VRuRhPt (space group No. 47) was studied in PET-OMat-S (machine-learned potential), where its cell volume per atom equals 14.0 Å^3/atom. MgHfZnGa (space group Pmmm) was studied in HSE06 hybrid DFT, where its frequency of the lowest Γ-point optical mode (negative values denote imaginary frequencies) equals 121.1 1/cm. CuAlF<sub>6</sub> (space group No. 148) was studied in SOGGA11, where its heat of formation equals -2.13 eV atom⁻¹. Within HISS, AgFeS2 (space group I-4) (remark: without LO-TO splitting) is found to have a maximum zone-center phonon frequency (no LO-TO splitting) of 373 1/cm.